Simulation summary

Formula & Case & Method & Remark & Energy of the transition state relative to the neutral site alone and a free H atom [eV] \\
\hline
single oxygen vacancy near the interface between (100)-oriented orthorhombic Hf$_{0.5}$Zr$_{0.5}$O$_2$ and the amorphous SiO$_2$ beneath it & 1.8 Å into the amorphous SiO2 from interface 1, total charge 0, reaction: Si-Si + a free H atom → Si• + H-Si, or a bridge of H & r2SCAN+rVV10 & one path at one site in one model; an end point may not be fully relaxed; may include a change elsewhere in the stack; more than one step, with one saddle converged; not checked against measurements & -0.10 \\
V_O near the a-SiO$_2$/1L-MoS$_2$ interface & 2.5 Å into the amorphous SiO2 from interface 1, total charge 0, reaction: among the atoms of Si-Si + a free H atom, a step that breaks S-H and Si-Si and forms Si-O and Si-H & LC-ωPBE & one path at one site in one model; a more direct path may be much lower; may include a change elsewhere in the stack; more than one step, with one saddle converged; not checked against measurements & 0.31 \\
vacant O site near the interface of (001)-oriented monoclinic HfO$_2$ on amorphous SiO$_2$ & 2.2 Å into the amorphous SiO2 from interface 1, total charge 0, reaction: among the atoms of Si-Si + a free H atom, a step that breaks Si-Si and Si-O and forms Si-H & RPBE & one path at one site in one model; a more direct path may be much lower; not checked against measurements & 0.14 \\
host Si-O bond close to the interface of an amorphous La$_2$O$_3$ film on amorphous SiO$_2$ & 2.7 Å into the amorphous SiO2 from interface 1, total charge 0, reaction: Si-O + a free H atom → Si• + H-O & LC-ωPBE & one path at one site in one model; an end point may not be fully relaxed; may include a change elsewhere in the stack; more than one step, with one saddle converged; not checked against measurements & 0.36 \\
intact Si–O bond close to the interface between amorphous SiO$_2$ and the amorphous InGaZnO$_4$ beneath it (model 2) & 2.1 Å into the amorphous SiO2 from interface 1, total charge 0, reaction: Si-O + a free H atom → Si• + H-O & LC-ωPBE & one path at one site in one model; an end point may not be fully relaxed; a higher saddle may be missing; more than one step, with one saddle converged; not checked against measurements & 1.12 \\